HISS gives a (110) film of TaPt5 (about 14 Å thick ({311} on the underlying cubic axes), with Pd for the outermost Pt) a theoretical band-gap energy of 0.00 eV.
r²SCAN gives the Pb_Si defect (5-fold site) in CaCu4Si3 [P4/mmm] (substitution level 1/12) a DOS near EF (about ±0.4 eV) of 0.329 states/eV per atom.
r²SCAN predicts that ScHfPd4Pt2 [P-4m2] has a mean atomic volume of 15.8 Å³ per atom.
mBEEF gives the neutral Vac_Pt defect in BaPtAl6 [P4/mmm] (32 atoms per supercell) a DOS near EF (about ±0.4 eV) of 0.290 states/eV per atom.
GAM gives In substituting for Al (next to 9 Al and 3 Cu) in Ti4CuAl3 [P3m1] (1 in 12) a DOS near EF (about ±0.4 eV) of 0.914 states/eV per atom.
r²SCAN gives Ga5N2P2As [Imm2] an electron effective mass m* of 0.11 m0.
PBEsol+D3(BJ) predicts that SrSiAs2 [I-42d] has an electron effective mass m* of 0.37 m0.
HSE predicts that the Ga_Pb defect (site 5 of 5) in Pb5Sn2Se2Te5 [Cm] (substitution level 1/15) has a theoretical width of the largest electronic gap close to EF of 0.452 eV and a theoretical highest occupied to lowest unoccupied eigenvalue gap of 0.000 eV.
r2SCAN+SOC predicts that LaPdP(11-20) [P63/mmc] (t_film = 4.2 Å) has a theoretical minimum direct energy gap of 0.663 eV.
HSE predicts that the O_N defect (site 1 of 3) in ScHf4N5 [C2/m] (substitution level 1/15) has an energy of substitution of -0.75 eV.
r2SCAN+SOC gives the neutral Ta_Sr defect (site 1 of 2) in Sr3TaTi2O9 [P-3m1] (45-atom simulation cell, with respect to the elemental phases) (remark: doubtful: it includes the strain energy of another functional's geometry) a defect formation energy of 6.74 eV.
r2SCAN+D3(BJ)+SOC gives an isolated sheet of Bi5SbS3Te6 [Cm] (layer count 1) a heat of formation of -0.14 eV atom⁻¹.
HSE predicts that the Be_B defect (5-fold site) in MgB4 [Pnma] (substitution level 1/32) has a theoretical width of the largest electronic gap close to EF of 0.383 eV and a theoretical highest occupied to lowest unoccupied eigenvalue gap of 0.000 eV.
r²SCAN gives Au substituting for Ru in ScRuAl5 [P4/mmm] (1 in 4) a DOS near EF (about ±0.4 eV) of 0.306 states/eV per atom.
HSE predicts that ordered Cd0.25Zn0.75Se0.125S0.125Te0.75 [Cm] has a theoretical band-gap energy of 1.69 eV.
GGA-PBEsol predicts that the neutral Vac_Zn defect in ordered Ba0.5Ca0.5Mg0.5Zn0.5 [F-43m] (32 atoms per supercell) has a DOS near EF (about ±0.4 eV) of 0.848 states/eV per atom.
HSE03 predicts that MgCoO3(0001) [R-3] (t_film = 18.0 Å) has a CBM depth below vacuum of 7.73 eV.
GGA-PBEsol predicts that Co2PtNi(100) [I4/mmm] (t_film = 3.6 Å) has a surface energy σ of 2.57 J/m².
MACE-MPA-0 (machine-learned potential) gives MgAuAg3 [Cmcm] a bulk modulus B of 82 GPa.
HSE predicts that the (100) surface of CaRh2GaSi [P4/nmm] (8.2 Å film) (remark: doubtful: it includes the strain energy of another functional's geometry) has a surface energy σ of 1.40 J/m².
PET-MAD-S 1.6 (machine-learned potential) predicts that Ca2AgGaN [P21/m] has a heat of formation of -0.65 eV atom⁻¹.
HSE gives AgZn2AlSe4(100) [I-42m] (t_film = 8.6 Å) an ionization energy of 6.32 eV.
HSE gives the Ni_Zn defect (next to 4 Ir and 4 Zn) in TaIrZn2 [F-43m] (substitution level 1/16) (remark: doubtful: a hybrid seldom loses a moment, so this one has probably kept a false state from its start) a theoretical width of the largest electronic gap close to EF of 0.341 eV, a theoretical highest occupied to lowest unoccupied eigenvalue gap of 0.000 eV, a net μ_spin per cell of 0.000 μ_B and a highest spin moment of any atom of 0.000 μ_B.
r2SCAN+rVV10 gives the (111) surface of Ni6Zn2C [Fm-3m] (4.2 Å film) a WF of 5.20 eV.
r²SCAN predicts that the neutral Rh_Zn defect in Sr2Rh3Zn [R-3m] (24-atom simulation cell, with respect to the elemental phases) has a defect formation energy of 0.25 eV.
HSE gives the neutral Vac_Si defect (site 6 of 12) in GeSi12C3 [P1] (32 atoms per supercell) a DOS near EF (about ±0.4 eV) of 0.091 states/eV per atom.
HISS predicts that CrAl2 [I41/amd] has a theoretical band-gap energy of 0.00 eV.
r2SCAN+rVV10 predicts that PdNi4S8 [F-43m] has a mean atomic volume of 16.5 Å³ per atom.
r²SCAN gives Ti2NiAs(001) [P21/m] (t_film = 13.1 Å) a surface energy σ of 1.97 J/m².
HSE predicts that ordered GeSe0.25Te0.5S0.25 [Cm] (remark: doubtful) has a threshold energy for strong absorption (10 per micrometer) of 1.071 eV, a reflectance at 589 nm of 67.72 %, a 589 nm refractive index of 5.832, an optical constant k at λ = 589 nm of 5.059, a 193 nm refractive index of 1.340 and an optical constant k at λ = 193 nm of 2.315.
r2SCAN+D3(BJ) gives the neutral Vac_Sn defect (site 2 of 6) in ordered Cd0.5Zn0.5Sn3O4 [Pm] (32-atom simulation cell, with respect to the elemental phases) a defect formation energy of 1.62 eV.
HSE predicts that ordered Cs0.25Rb0.75Au [R-3m] has a theoretical band-gap energy of 0.72 eV.